| compound | system | theory | remark | anharmonic wavenumber estimated from a Morse potential [cm^-1] |
|---|---|---|---|---|
| α-cristobalite SiO2(101) surface with 4.9 single silanol groups per nm² | band of the O-H stretch of weakly hydrogen-bonded OH bonded to Si (the lower in wavenumber of 2 such; 3 modes per cell) at the reacting site before the step O-SiMe3* + BCl3 → O-BCl2* + SiMe3Cl (earlier: SiMe3(NMe2) binds at O-H and loses NMe2 as HNMe2), simulation cell of 1.6 nm² | r2SCAN+rVV10 | such values missed their lab check in r2SCAN+rVV10; rough for a hydrogen-bonded group | 3495 |